{"formula": "ordered Sc0.5In0.5N", "sg": "C2/m", "case": "-2.25% biaxial strain parallel to (001)", "xc": "PET-MAD-S 1.6 (machine-learned potential)", "remark": "without LO-TO splitting", "top optical phonon [cm-1]": 636}